Relaxed structures from a DFT study of interstitial H near the interface of Si3N4 on GaN(1-100)

They can include metastable forms and reference structures, such as a clean host or a free molecule. Learned potentials proposed many of the starting structures, and made any amorphous part.

A periodic cell (Ga80H19N150Si50, charge -1), relaxed in HSE06:
299
Lattice="12.7344 0 0 0 10.3688 0 -0.7444 -0.0573 24.4299" pbc="T T T"
Ga 4.696 2.395 0.449
Ga 10.917 2.415 0.514
Ga 7.783 2.588 0.455
N 4.555 4.462 0.525
N 1.283 4.665 0.638
N 1.432 9.608 0.624
N 10.828 4.448 0.74
N 7.689 4.604 0.695
N 10.824 9.665 0.675
Ga 1.462 2.539 0.804
N 4.76 9.658 0.841
Ga 1.276 7.685 0.893
Ga 4.556 7.731 0.927
Ga 10.829 7.713 0.927
Ga 7.711 7.701 0.963
N 7.77 9.639 0.978
N 12.45 1.845 1.514
N 9.319 1.944 1.537
Ga 12.525 10.305 1.509
N 3.194 1.855 1.572
N 6.27 1.984 1.575
Ga 2.932 5.136 1.581
Ga 3.055 10.309 1.636
Ga 9.354 0.008 1.729
Ga 6.097 5.115 1.684
Ga 9.282 5.127 1.736
Ga 12.453 5.144 1.691
Ga 6.224 0.049 1.788
N 2.913 7.092 1.75
N 6.104 7.052 1.84
N 12.411 7.106 1.84
N 9.278 7.066 1.879
H 1.411 3.2 2.449
Ga 2.943 2.584 3.389
Ga 9.359 2.551 3.441
Ga 12.618 2.564 3.371
N 12.53 9.7 3.424
Ga 6.167 2.566 3.453
N 6.139 4.507 3.511
N 9.305 4.494 3.546
N 12.466 4.528 3.529
N 3.013 4.559 3.465
N 2.982 9.681 3.478
Ga 2.942 7.723 3.57
Ga 12.48 7.749 3.616
Ga 6.131 7.757 3.617
Ga 9.314 7.756 3.644
N 6.167 9.72 3.586
N 9.361 9.72 3.551
Ga 4.543 -0.002 4.432
Ga 10.979 -0.004 4.41
N 1.405 1.878 4.446
N 4.569 1.945 4.398
N 7.765 1.936 4.409
N 10.968 1.94 4.375
Ga 1.376 5.132 4.393
Ga 4.556 5.164 4.438
Ga 1.38 10.324 4.391
Ga 7.766 -0.01 4.465
Ga 10.903 5.147 4.464
Ga 7.721 5.152 4.455
N 1.355 7.094 4.487
N 4.537 7.118 4.503
N 7.715 7.107 4.528
N 10.896 7.104 4.537
Ga 4.567 2.569 6.242
Ga 10.947 2.551 6.235
N 1.379 9.682 6.248
Ga 1.39 2.544 6.252
Ga 7.753 2.568 6.26
N 1.384 4.505 6.259
N 4.561 4.523 6.282
N 7.727 4.518 6.293
N 10.911 4.503 6.303
Ga 1.366 7.73 6.305
Ga 10.91 7.745 6.34
Ga 4.544 7.76 6.317
Ga 7.724 7.751 6.338
N 4.547 9.716 6.27
N 7.756 9.706 6.284
N 10.956 9.703 6.261
Ga 6.15 -0.009 7.159
N -0.201 1.916 7.205
N 2.985 1.933 7.204
N 6.159 1.945 7.206
N 9.352 1.927 7.19
Ga -0.212 5.129 7.19
Ga 2.969 5.149 7.199
Ga 9.316 5.141 7.223
Ga 6.142 5.16 7.222
N 2.957 7.104 7.227
N 6.131 7.117 7.248
N 9.309 7.097 7.249
N 12.509 7.086 7.224
Ga -0.191 10.331 7.187
Ga 2.953 10.347 7.177
Ga 9.359 10.342 7.165
Ga 2.988 2.582 9.037
Ga 9.35 2.552 9.04
N -0.208 4.486 9.037
Ga -0.24 7.723 9.041
Ga 2.955 7.753 9.044
N -0.18 9.679 9.031
N 2.964 9.71 9.016
N 6.154 9.727 8.976
N 9.348 9.683 8.983
Ga -0.192 2.534 9.051
Ga 6.164 2.592 9.058
N 2.987 4.532 9.057
N 6.149 4.537 9.066
N 9.296 4.501 9.068
Ga 9.289 7.727 9.074
Ga 6.135 7.771 9.073
Ga 4.57 0.033 9.869
Ga 7.759 -0.016 9.868
Ga 10.914 5.094 9.947
N 10.893 7.048 9.944
Ga 10.937 10.289 9.907
N 1.421 1.908 9.998
N 7.765 1.947 9.994
N 10.947 1.876 9.975
N 4.56 1.992 10.015
Ga 1.38 5.131 9.96
Ga 4.578 5.175 10.013
Ga 7.712 5.155 10.042
N 1.354 7.092 9.951
N 4.537 7.128 9.987
N 7.697 7.108 10.041
Ga 1.4 10.322 9.99
N 7.761 9.686 11.638
N 4.617 9.78 11.644
N 10.948 9.587 11.691
Ga 1.461 2.524 11.837
Ga 10.975 2.459 11.826
N 10.903 4.402 11.756
N 1.408 4.469 11.788
Ga 10.835 7.644 11.763
Ga 1.299 7.735 11.752
Ga 4.488 7.824 11.783
Ga 7.799 2.595 11.853
Ga 4.57 2.671 11.873
N 7.66 4.548 11.909
N 4.612 4.618 11.884
Ga 7.654 7.763 11.894
N 1.435 9.692 11.858
Ga 6.228 0.046 12.543
N 6.178 1.967 12.649
N -0.299 6.963 12.638
Ga 9.361 10.146 12.618
Ga -0.233 4.962 12.708
N 2.857 7.101 12.707
Ga -0.227 10.248 12.746
N 9.383 1.737 12.789
N -0.095 1.853 12.754
Ga 9.334 4.959 12.788
Ga 2.946 5.166 12.763
N 9.272 6.942 12.767
Ga 3.139 10.333 12.765
N 6.004 7.372 12.936
N 3.036 1.929 12.984
Ga 6.121 5.3 13.042
H 6.173 2.144 13.653
N 3.846 9.164 14.138
H 11.973 9.878 14.139
Si 2.674 7.981 14.23
N 8.966 9.197 14.203
Si -0.295 7.422 14.303
N 9.302 3.883 14.371
N -0.307 4.047 14.351
N 3.17 4.348 14.415
Si 9.278 7.54 14.443
Si 5.458 8.551 14.352
N 6.375 9.967 14.369
Si 9.583 2.193 14.507
Si -0.103 2.387 14.459
N 1.061 8.449 14.617
Si 2.91 2.666 14.652
N 6.016 4.999 14.992
N 10.882 7.508 14.964
N 11.169 1.78 15.119
Si 7.881 10.039 15.182
N 1.4 2.147 15.397
N 0.288 6.292 15.43
H 11.175 0.863 15.546
Si 4.474 4.426 15.529
N 8.419 6.319 15.489
N 8.588 1.227 15.622
N 2.879 7.152 15.693
N 4.263 2.659 15.813
N 5.575 7.577 15.753
Si 9.178 4.682 15.856
Si -0.363 4.827 15.851
H 10.939 7.275 15.947
Si 6.756 6.305 16.034
Si 1.277 7.452 16.099
H 7.324 3.521 16.468
N 10.775 4.857 16.512
N 7.697 9.04 16.54
Si 4.196 7.12 16.697
H 6.724 8.789 16.674
N 2.221 0.108 16.903
N 8.255 3.555 16.879
N 4.262 5.377 16.987
Si 1.614 1.754 17.144
H 1.571 4.867 17.122
N 0.634 4.496 17.232
Si 8.654 1.878 17.291
Si 4.412 2.245 17.479
N 0.797 8.024 17.576
H 9.906 9.774 17.587
N 6.605 6.257 17.89
Si 8.529 9.464 17.947
Si 1.035 9.723 17.869
N 12.041 9.944 17.945
N 4.779 0.604 18.026
N 2.838 2.514 18.149
Si 10.866 5.337 18.125
N 3.841 8.104 18.081
Si 3.426 9.849 18.106
N 5.617 3.293 18.232
N 7.735 0.665 18.291
N 0.233 1.993 18.27
N 10.098 2.11 18.273
Si 5.366 5.092 18.253
N 10.914 7.03 18.315
Si 12.086 8.212 18.481
Si 11.496 1.042 18.712
Si 0.368 3.694 18.724
H 2.334 6.201 18.871
Si 6.207 0.278 19.019
N 9.335 5.129 18.966
N 8.46 8.069 18.953
N 11.572 4.21 19.235
N 2.09 9.86 19.245
Si 6.857 7.506 19.27
Si 9.959 3.514 19.408
Si 9.537 6.834 19.39
Si 3.421 7.009 19.421
N 6.043 9.006 19.391
N 4.763 5.855 19.708
Si 5.793 2.769 19.901
Si 2.746 2.885 19.875
N 1.568 4.177 19.899
H 7.505 4.35 19.891
N -0.137 8.38 20.084
H 5.362 8.937 20.142
N 11.04 0.455 20.356
N 6.019 1.174 20.498
N 4.311 3.264 20.491
Si 1.488 8.949 20.538
N 6.953 3.84 20.581
N 2.829 7.85 20.815
N 9.44 2.826 20.921
N 2.109 1.834 21.041
H 12.065 3.337 20.966
N 9.968 6.876 21.006
N 6.878 7.221 20.993
Si 4.771 4.794 21.112
H 10.66 6.156 21.23
Si 11.871 9.511 21.174
H 6.949 6.259 21.283
H 2.795 1.216 21.453
Si 1.739 4.988 21.451
Si 10.604 1.7 21.554
N -0.652 2.522 21.566
N 0.685 9.797 21.823
Si 8.016 3.229 21.875
N 3.34 5.199 21.871
Si 0.936 2.331 22.194
Si 5.889 1.001 22.293
N 1.154 6.407 22.328
Si 9.769 7.816 22.383
Si 6.931 8.257 22.438
H 11.551 3.928 22.459
Si 2.607 7.463 22.505
N 10.962 9.049 22.519
N 1.178 3.943 22.636
N 8.502 9.019 22.629
N 5.569 4.848 22.679
N 5.741 9.578 22.654
N 11.43 4.877 22.826
N 7.111 2.101 22.898
N 8.437 4.597 22.851
N 2.678 9.191 23.104
N 10.098 1.303 23.173
N 4.437 1.242 23.289
Si 0.31 5.226 23.398
Si 4.057 5.283 23.43
Si 9.816 10.005 23.377
Si 1.209 10.108 23.405
Si 6.984 5.325 23.522
Si 4.187 9.909 23.527
N 1.011 1.415 23.61
Si 9.941 5.152 23.578
N 6.88 7.022 23.642
N 9.864 6.813 23.729
N 3.727 6.916 23.671
H -0.005 6.927 24.015
H 6.967 9.837 24.423

A periodic cell (Ga80H19N150Si50, charge -1), relaxed in HSE06:
299
Lattice="12.7344 0 0 0 10.3688 0 -0.7444 -0.0573 24.4299" pbc="T T T"
H 7.721 9.902 0.005
Ga 4.706 2.395 0.484
Ga 10.975 2.424 0.531
Ga 7.8 2.594 0.452
N 4.529 4.443 0.534
N 1.197 5.616 0.473
N 10.836 4.462 0.729
N 7.678 4.604 0.692
N 1.468 9.635 0.696
N 10.83 9.702 0.682
Ga 1.555 2.23 0.787
Ga 1.389 7.602 0.846
N 4.804 9.64 0.841
Ga 4.582 7.714 0.913
Ga 10.807 7.76 0.913
Ga 7.715 7.707 0.965
N 7.791 9.646 0.989
H 1.668 3.706 1.229
N 9.355 1.962 1.542
Ga 2.888 5.186 1.486
Ga 12.55 10.26 1.549
N 12.517 1.835 1.58
N 6.294 1.983 1.595
Ga 12.42 5.306 1.619
Ga 9.366 0.027 1.738
N 3.239 1.753 1.667
Ga 6.081 5.109 1.68
Ga 9.276 5.133 1.723
Ga 3.103 10.212 1.683
Ga 6.242 0.045 1.8
N 6.126 7.04 1.839
N 3.01 7.135 1.844
N 12.393 7.261 1.815
N 9.281 7.07 1.873
Ga 3.055 2.555 3.423
Ga 9.355 2.563 3.441
Ga 12.538 2.559 3.397
N 2.974 4.516 3.398
N 12.513 4.529 3.421
Ga 6.2 2.566 3.463
N 6.138 4.504 3.513
N 9.315 4.503 3.538
N 3.005 9.682 3.547
N 12.541 9.739 3.472
Ga 2.971 7.733 3.62
Ga 6.136 7.742 3.617
Ga 9.329 7.754 3.639
Ga 12.499 7.794 3.61
N 6.183 9.71 3.599
N 9.375 9.722 3.558
Ga 1.399 -0.004 4.392
Ga 10.978 -0.001 4.431
N 4.616 1.938 4.434
N 7.783 1.933 4.421
N 1.415 1.951 4.359
N 10.956 1.951 4.393
Ga 1.385 5.14 4.366
Ga 4.533 5.149 4.411
Ga 10.936 5.151 4.425
Ga 7.725 5.158 4.453
N 1.357 7.096 4.49
N 4.559 7.096 4.535
N 7.73 7.109 4.53
N 10.921 7.104 4.526
Ga 4.575 10.356 4.463
Ga 7.78 10.352 4.474
Ga 1.401 2.565 6.221
N 1.388 4.517 6.238
N 1.388 9.708 6.245
Ga 4.587 2.575 6.267
Ga 7.764 2.569 6.27
Ga 10.95 2.563 6.251
N 4.559 4.524 6.271
N 7.735 4.517 6.29
N 10.93 4.513 6.275
Ga 1.372 7.744 6.302
Ga 7.734 7.749 6.342
Ga 10.921 7.742 6.335
Ga 4.562 7.752 6.337
N 4.565 9.71 6.296
N 7.766 9.706 6.295
N 10.961 9.704 6.273
Ga 6.165 -0.012 7.177
N -0.183 1.923 7.187
N 2.983 1.937 7.19
N 6.173 1.944 7.221
N 9.362 1.928 7.199
Ga -0.202 5.139 7.182
Ga 9.329 5.144 7.212
Ga 2.971 5.156 7.194
Ga 6.146 5.16 7.218
N -0.216 7.095 7.226
N 2.959 7.111 7.232
N 9.322 7.098 7.248
Ga -0.182 10.336 7.191
Ga 2.963 10.348 7.184
Ga 9.367 10.341 7.179
N 6.147 7.114 7.263
Ga -0.181 2.535 9.044
Ga 2.989 2.583 9.033
Ga 9.356 2.553 9.049
N -0.202 4.488 9.028
Ga -0.234 7.724 9.046
N -0.174 9.682 9.033
N 2.969 9.711 9.022
N 6.162 9.725 8.991
N 9.353 9.681 8.993
Ga 6.173 2.592 9.07
N 2.989 4.533 9.051
N 6.152 4.536 9.064
N 9.303 4.502 9.06
Ga 9.295 7.724 9.079
Ga 2.96 7.754 9.051
Ga 6.144 7.768 9.086
Ga 4.575 0.03 9.878
Ga 7.766 -0.019 9.882
Ga 10.92 5.093 9.946
N 10.899 7.047 9.947
Ga 10.944 10.287 9.915
N 1.426 1.907 9.996
N 7.772 1.945 10.002
N 10.958 1.875 9.972
N 4.561 1.991 10.014
Ga 1.384 5.131 9.96
Ga 4.582 5.173 10.016
Ga 7.718 5.153 10.043
N 1.358 7.092 9.956
N 4.541 7.127 9.994
N 7.705 7.105 10.049
Ga 1.405 10.32 9.997
N 7.763 9.681 11.649
N 10.952 9.582 11.697
N 4.619 9.776 11.651
Ga 1.464 2.52 11.839
Ga 10.98 2.454 11.828
N 10.904 4.396 11.753
N 1.409 4.465 11.786
Ga 10.836 7.638 11.77
Ga 1.301 7.73 11.762
Ga 4.489 7.819 11.796
Ga 7.803 2.592 11.863
Ga 4.57 2.667 11.877
N 7.66 4.544 11.91
N 4.612 4.614 11.887
Ga 7.656 7.757 11.906
N 1.438 9.688 11.862
Ga 6.228 0.038 12.555
N -0.299 6.954 12.641
Ga 9.365 10.14 12.628
N 6.179 1.961 12.653
Ga -0.232 4.954 12.711
N 2.858 7.095 12.717
N 9.387 1.732 12.791
N -0.093 1.847 12.753
Ga 9.335 4.953 12.791
Ga 2.946 5.16 12.77
N 9.273 6.934 12.775
Ga -0.224 10.241 12.754
Ga 3.14 10.328 12.772
N 6.004 7.365 12.949
N 3.037 1.924 12.985
Ga 6.119 5.296 13.054
H 6.171 2.14 13.657
N 3.844 9.159 14.145
H 11.977 9.877 14.148
Si 2.672 7.975 14.243
N 8.966 9.188 14.21
Si -0.297 7.407 14.309
N 9.297 3.876 14.373
N -0.308 4.037 14.352
N 3.166 4.341 14.421
Si 5.452 8.545 14.372
N 6.373 9.959 14.379
Si 9.583 2.187 14.511
Si -0.102 2.377 14.46
Si 9.275 7.531 14.454
N 1.057 8.437 14.621
Si 2.908 2.658 14.657
N 6.006 4.997 15.004
N 10.88 7.494 14.969
N 11.168 1.772 15.12
Si 7.881 10.031 15.189
N 1.399 2.13 15.396
N 0.289 6.277 15.432
Si 4.465 4.421 15.543
N 8.409 6.311 15.5
H 11.174 0.861 15.558
N 8.587 1.22 15.623
N 2.876 7.156 15.711
N 4.257 2.652 15.82
N 5.562 7.574 15.777
Si 9.171 4.673 15.86
Si -0.367 4.814 15.855
H 10.938 7.269 15.954
Si 6.744 6.301 16.053
Si 1.271 7.441 16.108
H 7.311 3.522 16.494
N 10.769 4.846 16.512
N 7.697 9.029 16.543
Si 4.183 7.113 16.732
H 6.722 8.786 16.68
N 2.213 0.083 16.911
N 8.251 3.547 16.883
N 4.247 5.367 17.002
Si 1.607 1.728 17.142
H 1.569 4.842 17.125
N 0.631 4.474 17.233
Si 8.646 1.869 17.294
Si 4.404 2.232 17.485
N 0.782 8.008 17.581
H 9.898 9.766 17.597
N 6.583 6.251 17.914
Si 1.023 9.706 17.878
N 12.025 9.929 17.931
N 4.768 0.594 18.041
Si 8.521 9.457 17.954
N 2.827 2.489 18.15
Si 10.856 5.326 18.127
N 3.817 8.082 18.124
Si 3.413 9.831 18.127
N 5.614 3.287 18.228
N 7.725 0.658 18.288
N 0.219 1.965 18.259
N 10.088 2.095 18.278
Si 5.341 5.085 18.278
N 10.895 7.02 18.307
Si 12.066 8.202 18.474
Si 11.483 1.02 18.71
Si 0.355 3.66 18.717
H 2.309 6.174 18.905
Si 6.202 0.274 19.028
N 9.328 5.119 18.974
N 8.448 8.063 18.962
N 11.564 4.194 19.228
Si 6.846 7.505 19.282
N 2.072 9.847 19.257
Si 9.952 3.503 19.41
Si 9.525 6.826 19.393
N 6.034 9.004 19.391
Si 3.376 6.991 19.486
N 4.729 5.832 19.741
Si 2.74 2.833 19.882
Si 5.805 2.762 19.896
N 1.538 4.097 19.915
H 7.496 4.373 19.906
N -0.161 8.378 20.071
H 5.348 8.932 20.137
N 11.025 0.428 20.357
N 6.043 1.172 20.508
N 4.311 3.223 20.474
Si 1.473 8.916 20.539
N 6.956 3.83 20.581
N 9.444 2.82 20.93
H 12.086 3.296 20.926
N 2.767 7.813 20.879
N 9.966 6.882 21.005
N 6.869 7.227 21.003
N 2.115 1.802 21.069
Si 4.711 4.752 21.127
H 10.645 6.15 21.231
Si 11.865 9.489 21.179
H 6.771 6.273 21.305
H 2.781 1.163 21.484
Si 10.605 1.684 21.548
N -0.642 2.482 21.527
Si 1.685 4.909 21.453
N 0.677 9.724 21.849
Si 8.016 3.235 21.872
N 3.272 5.062 21.897
Si 0.924 2.298 22.199
N 1.005 6.334 22.164
Si 5.913 1.017 22.305
H 11.445 3.861 22.379
Si 9.769 7.819 22.383
Si 6.932 8.271 22.442
N 10.96 9.046 22.535
Si 2.368 7.509 22.622
N 8.508 9.021 22.642
N 1.12 3.894 22.722
N 5.524 4.87 22.682
N 5.77 9.605 22.669
N 8.398 4.613 22.846
N 11.333 4.807 22.75
N 7.139 2.108 22.907
N 2.745 9.283 23.061
N 10.129 1.312 23.186
N 4.483 1.275 23.328
Si 0.199 5.231 23.253
Si 3.985 5.268 23.424
Si 1.237 10.04 23.425
Si 9.825 10.016 23.385
Si 6.946 5.333 23.515
Si 4.221 9.944 23.532
N 1.012 1.339 23.576
Si 9.899 5.147 23.558
N 6.862 7.033 23.645
N 9.898 6.811 23.727
N 3.573 6.87 23.681
H 1.129 7.769 23.698

A periodic cell (Ga80H19N150Si50, net moment 1 μB), relaxed in HSE06:
299
Lattice="12.7344 0 0 0 10.3688 0 -0.7444 -0.0573 24.4299" pbc="T T T"
Ga 7.805 2.581 0.447
Ga 4.712 2.404 0.482
Ga 10.967 2.408 0.51
N 4.586 4.46 0.55
N 10.877 4.439 0.646
N 1.471 9.677 0.643
Ga 1.501 2.364 0.748
N 7.708 4.598 0.689
Ga 1.439 7.696 0.746
N 10.866 9.668 0.68
N 4.778 9.659 0.847
Ga 4.597 7.724 0.92
Ga 10.895 7.705 0.889
Ga 7.761 7.699 0.958
N 7.802 9.637 0.979
N 1.404 4.228 1.277
N 9.362 1.941 1.532
Ga 12.556 10.289 1.54
N 3.172 1.862 1.646
N 12.52 1.857 1.584
N 6.289 1.973 1.587
Ga 9.387 -0.002 1.732
Ga 3.07 5.137 1.653
Ga 6.143 5.114 1.699
Ga 9.32 5.115 1.702
Ga 12.449 5.143 1.651
N 12.525 7.097 1.744
Ga 3.088 10.294 1.667
Ga 6.254 0.033 1.794
N 6.15 7.048 1.831
N 2.993 7.066 1.797
N 9.343 7.054 1.851
H 1.401 3.921 2.248
Ga 9.365 2.538 3.439
Ga 12.518 2.52 3.449
N 12.554 9.683 3.429
Ga 3.08 2.532 3.482
Ga 6.216 2.553 3.466
N 3.046 4.494 3.529
N 6.165 4.493 3.521
N 9.341 4.481 3.518
N 12.492 4.489 3.523
N 3.015 9.67 3.501
N 9.385 9.697 3.545
Ga 2.983 7.71 3.596
Ga 6.165 7.734 3.618
Ga 9.355 7.732 3.626
Ga 12.54 7.723 3.557
N 6.199 9.697 3.587
N 1.421 1.919 4.368
N 4.64 1.907 4.439
N 7.795 1.917 4.415
N 10.949 1.902 4.404
Ga 1.398 5.126 4.43
Ga 1.404 10.327 4.381
Ga 10.991 10.319 4.424
Ga 4.593 5.142 4.481
Ga 7.758 5.138 4.455
Ga 10.932 5.13 4.464
N 1.385 7.078 4.482
N 4.577 7.093 4.52
N 7.757 7.09 4.516
N 10.953 7.086 4.501
Ga 4.59 10.326 4.458
Ga 7.795 10.336 4.47
Ga 1.409 2.543 6.239
N 1.398 9.69 6.232
Ga 10.954 2.54 6.264
Ga 4.605 2.556 6.283
Ga 7.777 2.553 6.273
N 1.402 4.496 6.273
N 4.591 4.505 6.311
N 7.753 4.502 6.289
N 10.93 4.491 6.3
Ga 1.386 7.729 6.302
Ga 4.575 7.741 6.336
Ga 7.753 7.734 6.335
Ga 10.941 7.724 6.322
N 4.573 9.695 6.286
N 7.778 9.69 6.284
N 10.975 9.682 6.263
N -0.177 1.905 7.19
N 2.996 1.922 7.191
N 6.189 1.928 7.222
N 9.368 1.909 7.201
Ga -0.197 5.122 7.2
Ga 2.99 5.142 7.216
Ga 6.175 5.148 7.239
Ga 9.336 5.13 7.229
N -0.201 7.078 7.218
N 2.974 7.097 7.225
N 9.34 7.084 7.237
Ga -0.173 10.319 7.189
Ga 2.973 10.334 7.181
Ga 6.178 10.342 7.173
Ga 9.378 10.323 7.174
N 6.164 7.103 7.253
Ga 2.998 2.573 9.038
N -0.196 4.476 9.037
Ga -0.227 7.714 9.041
Ga 2.968 7.745 9.048
N -0.167 9.671 9.026
N 2.974 9.701 9.013
N 6.17 9.715 8.983
N 9.362 9.67 8.984
Ga -0.175 2.524 9.051
Ga 9.363 2.543 9.054
Ga 6.183 2.582 9.075
N 2.999 4.522 9.062
N 6.167 4.525 9.075
N 9.308 4.491 9.068
Ga 9.306 7.715 9.071
Ga 6.154 7.76 9.081
Ga 4.581 0.024 9.87
N 10.907 7.04 9.94
N 1.366 7.085 9.948
Ga 7.775 10.342 9.875
Ga 10.951 10.28 9.91
N 1.433 1.9 9.996
N 7.78 1.937 10.003
N 10.965 1.867 9.971
N 4.57 1.984 10.012
Ga 1.391 5.124 9.964
Ga 10.925 5.086 9.951
Ga 4.593 5.167 10.021
N 4.551 7.12 9.985
N 7.716 7.099 10.041
Ga 1.411 10.314 9.993
Ga 7.727 5.148 10.052
N 7.768 9.678 11.64
N 4.62 9.773 11.642
N 10.956 9.58 11.691
Ga 1.466 2.519 11.839
Ga 10.983 2.453 11.827
N 10.906 4.395 11.754
N 1.412 4.463 11.787
Ga 10.838 7.638 11.762
Ga 1.302 7.73 11.752
Ga 4.493 7.817 11.785
Ga 7.807 2.591 11.863
Ga 4.574 2.666 11.877
N 7.664 4.543 11.914
N 4.617 4.612 11.888
Ga 7.661 7.757 11.898
N 1.439 9.688 11.856
Ga 6.231 0.04 12.537
N 6.182 1.961 12.647
N -0.297 6.957 12.632
Ga 9.368 10.143 12.621
Ga -0.23 4.959 12.706
N 2.86 7.097 12.704
N 9.39 1.734 12.788
N -0.09 1.85 12.754
Ga 9.339 4.956 12.79
Ga 2.949 5.163 12.762
N 9.274 6.938 12.77
Ga -0.222 10.243 12.751
Ga 3.143 10.331 12.765
N 6.007 7.366 12.939
N 3.039 1.927 12.985
Ga 6.123 5.297 13.052
H 6.176 2.132 13.652
N 3.844 9.162 14.135
H 11.966 9.881 14.142
Si 2.671 7.98 14.226
N 8.965 9.198 14.204
N -0.318 4.048 14.348
Si -0.299 7.419 14.296
N 9.296 3.883 14.371
N 3.164 4.351 14.416
Si 9.274 7.542 14.446
Si 5.455 8.551 14.353
N 6.37 9.967 14.362
Si 9.582 2.194 14.506
Si -0.108 2.388 14.458
N 1.057 8.449 14.605
Si 2.904 2.669 14.653
N 6.005 5.003 15.005
N 10.879 7.506 14.959
N 11.166 1.78 15.121
Si 7.874 10.045 15.173
N 1.393 2.155 15.396
N 0.283 6.293 15.425
H 11.172 0.859 15.542
Si 4.46 4.433 15.537
N 8.408 6.323 15.496
N 8.577 1.234 15.615
N 2.871 7.16 15.693
N 4.247 2.667 15.823
Si -0.375 4.831 15.844
N 5.565 7.582 15.761
Si 9.166 4.686 15.853
H 10.94 7.281 15.944
Si 6.744 6.311 16.043
Si 1.269 7.457 16.092
H 7.303 3.538 16.466
N 10.764 4.86 16.509
N 7.682 9.053 16.531
Si 4.183 7.13 16.703
H 6.708 8.802 16.664
N 2.211 0.119 16.897
N 8.235 3.564 16.876
N 4.239 5.387 16.995
Si 1.6 1.762 17.139
H 1.562 4.875 17.117
N 0.625 4.504 17.227
Si 8.629 1.887 17.28
Si 4.392 2.257 17.485
N 0.783 8.036 17.565
H 9.885 9.793 17.585
N 6.575 6.27 17.913
Si 8.505 9.484 17.935
Si 1.019 9.735 17.855
N 12.022 9.954 17.92
N 4.759 0.62 18.036
Si 10.852 5.344 18.12
N 3.82 8.115 18.087
Si 3.409 9.862 18.105
N 2.815 2.524 18.16
N 5.595 3.308 18.234
N 7.71 0.68 18.286
N 0.213 1.997 18.265
N 10.075 2.115 18.262
Si 5.334 5.105 18.268
N 10.895 7.041 18.3
Si 12.067 8.225 18.459
Si 11.47 1.046 18.688
Si 0.346 3.697 18.706
H 2.284 6.237 18.905
N 8.429 8.09 18.935
Si 6.188 0.292 19.022
N 9.319 5.139 18.959
N 11.55 4.207 19.226
N 2.068 9.884 19.239
Si 6.832 7.531 19.272
Si 9.93 3.518 19.391
Si 9.505 6.855 19.354
Si 3.392 7.033 19.433
N 6.016 9.025 19.401
N 4.708 5.857 19.727
Si 5.775 2.784 19.896
Si 2.726 2.901 19.88
N 1.525 4.174 19.913
H 7.479 4.373 19.892
N -0.152 8.402 20.061
H 5.312 8.953 20.129
N 11.011 0.45 20.336
N 6.007 1.191 20.505
N 4.293 3.268 20.49
Si 1.474 8.962 20.521
N 6.931 3.851 20.576
H 12.067 3.221 20.811
N 2.833 7.888 20.832
N 9.413 2.818 20.913
N 9.89 6.911 20.975
N 6.843 7.243 20.996
N 2.102 1.918 21.113
Si 4.712 4.799 21.123
H 10.49 6.115 21.222
Si 11.859 9.519 21.154
H 7.011 6.289 21.277
Si 1.69 5.004 21.442
Si 10.577 1.685 21.536
N 12.055 2.508 21.532
H 2.807 1.367 21.587
N 0.671 9.795 21.82
Si 7.986 3.231 21.855
N 3.267 5.125 21.914
H 11.343 3.947 22.124
N 1.037 6.504 22.147
Si 0.881 2.415 22.201
Si 5.881 1.017 22.293
Si 9.745 7.839 22.354
Si 6.915 8.274 22.437
N 11.192 4.897 22.47
Si 2.518 7.526 22.52
N 10.951 9.054 22.502
N 1.001 4.061 22.707
N 5.516 4.867 22.686
N 8.49 9.037 22.657
N 5.735 9.6 22.665
N 8.365 4.612 22.825
N 7.11 2.104 22.901
Si -0.006 5.419 23.006
N 2.685 9.242 23.099
N 10.126 1.306 23.183
N 4.431 1.267 23.309
Si 4.009 5.284 23.442
Si 9.828 10.008 23.384
Si 1.215 10.121 23.388
Si 9.87 5.154 23.488
Si 6.936 5.333 23.512
Si 4.193 9.934 23.534
N 1.019 1.434 23.564
N 6.868 7.031 23.64
N 9.902 6.813 23.689
N 3.631 6.907 23.668
H -0.186 5.938 24.349
H 6.998 9.836 24.425
